DFT results

K<sub>4</sub>(CO<sub>3</sub>)<sub>2</sub>·3H<sub>2</sub>O [C2/c] | r2SCANh | magnetic moment: 0.0 Bohr magnetons per atom
Co<sub>20</sub>Ga<sub>3</sub>B<sub>6</sub> (110) [Fm-3m] | r²SCAN | E<sub>surf</sub>: 2.4 J/m²